Calculated properties

## Ag2 Ge1 Hg1 Se1 Te3 in #8, (010) face, film 4.4 angstroms in thickness
r2SCAN meta-GGA results
avg. NN distance rNN: 2.508 Å
separation of the film's two opposite outermost atomic planes: 4.543 Å
shortest interatomic distance: 2.476 Å

## Au1 Ni1 Pd1 Sn2 in #156, (112̄0) face, film 6.6 angstroms in thickness
r2SCAN meta-GGA results
avg. NN distance rNN: 2.626 Å
separation of the film's two opposite outermost atomic planes: 4.773 Å
shortest interatomic distance: 2.509 Å

## Ba3 Bi4 Sc2 in #12, (010) face, film 9.9 angstroms in thickness
HSE06 hybrid DFT results
avg. NN distance rNN: 3.032 Å
separation of the film's two opposite outermost atomic planes: 8.085 Å
shortest interatomic distance: 2.741 Å

## Co1 Ni2 Si4 Ti2 in #156, (112̄0) face, film 5.8 angstroms in thickness
r2SCAN meta-GGA results
avg. NN distance rNN: 2.290 Å
separation of the film's two opposite outermost atomic planes: 3.985 Å
shortest interatomic distance: 2.222 Å

## Mg8 Si1 Sn3 in #221, (111) face, film 11.5 angstroms in thickness
HSE06 hybrid DFT results
avg. NN distance rNN: 2.790 Å
separation of the film's two opposite outermost atomic planes: 9.131 Å
shortest interatomic distance: 2.703 Å

## Ag1 La5 Zn4, (110) thin film, ≈8 Å thick, Ag → Au substitution at the outermost Ag sites
DFT (PBEsol) results
avg. NN distance rNN: 3.114 Å
geometric thickness (center to center of the outermost atoms): 5.262 Å
substituent–host nearest-neighbor distance in the film: 3.024 Å

## Ga2 Ge1 Rh2 in #164, (101̄0) face, film 10.7 angstroms in thickness
r2SCAN meta-GGA results
avg. NN distance rNN: 2.479 Å
separation of the film's two opposite outermost atomic planes: 9.381 Å
shortest interatomic distance: 2.393 Å

## Ag1 In1 Sr3 in #63, (001) face, film 5.6 angstroms in thickness
r2SCAN meta-GGA results
avg. NN distance rNN: 3.200 Å
separation of the film's two opposite outermost atomic planes: 3.125 Å
shortest interatomic distance: 3.109 Å